bare Cu(110) surface, MoCl5 adsorbed on a full inhibitor layer of aniline (bound by aniline → C6H6N* + ½ H2; 3.7 per nm²), less one molecule per cell,, supercell area of 1.08 nm² / transition-state theory on r2SCAN+rVV10 (remark: not checked against measurements; with estimated vibrations) / Ea(molecular desorption, 400 °C) in the Arrhenius rate law: 3.80 eV / log10 of the pre-exponential for desorption of the adsorbed molecule without reaction, in s⁻¹, at 400 °C: 18.3 / log10 of the molecular desorption rate constant in s⁻¹ at 250 °C: -18.3 / log10 of the molecular desorption rate constant in s⁻¹ at 400 °C: -10.1 / log10 of the molecular desorption rate constant in s⁻¹ at 550 °C: -5.0
bare W(110) surface, reaction HfCp(OMe)3 → Hf(C5H5)(OMe)2* + OMe* (HfCp(OMe)3 = (cyclopentadienyl)trimethoxohafnium) at a full inhibitor layer of butanethiol (bound by BuSH → C4H9S* + ½ H2; 6.1 per nm²), less one molecule per cell,, supercell area of 1.48 nm² / rev-vdW-DF2//r2SCAN+rVV10 (remark: not checked against measurements; from a constrained structure, not a true saddle; the inhibitors move aside, over an unknown barrier; the reference layer relaxed to a lower form) / ETS − E(separated reactants): 3.49 eV / activation energy Ea referenced to the adsorbed state: 4.13 eV / ΔE‡ shift of the TS level by the inhibitor (inhibited − uninhibited, best site on each): 6.26 eV